First-principles data

## BeZn2CdSeTe3 [Cm]
r2SCAN results
transverse sound velocity v$_{t}$ of the polycrystalline aggregate: 2.077 km s⁻¹
Debye temperature Θ$_{D}$ from the average sound velocity: 230.0 K

## (100)-oriented orthorhombic C$_{2}$Nb$_{2}$Zr surface [Immm], film 8.1 angstroms in thickness
HSEsol results
calculated bandgap energy: 0.00 eV

## orthorhombic CdMgSTe [I2$_{1}$2$_{1}$2$_{1}$], P atom occupying a S lattice site, 1/8 substitution
r2SCAN+D3(BJ) results
substitution energy E$_{sub}$: 2.97 eV

## (100)-oriented orthorhombic Co$_{3}$Si surface [Pmmn], film 4.0 angstroms in thickness
PBEsol results
net magnetization: 0.97 μB/atom

## hexagonal B$_{3}$Ir$_{2}$ [P6$_{3}$/mmc]
HSE06 results
density of states within about 0.4 eV of the Fermi energy: 0.191 states/eV per atom

## (001)-oriented orthorhombic BaCa$_{2}$Sn surface [Cmcm], film 9.0 angstroms in thickness
HSE06 results
electron work function: 2.43 eV

## KMgCuS2 [P2/c], neutral Mg vacancy, 40-atom cell, from the pure elements
r2SCAN+D3(BJ) results
remark: doubtful: it includes the strain energy of another functional's geometry
ΔE$_{f}$: 4.87 eV

## monoclinic Mo$_{3}$S$_{4}$Se$_{6}$W$_{2}$ [Cm]
PET-OMat-S+D3(BJ) (machine-learned potential) results
remark: without LO-TO splitting
highest phonon wavenumber at q = 0 (without LO–TO splitting): 415 cm⁻¹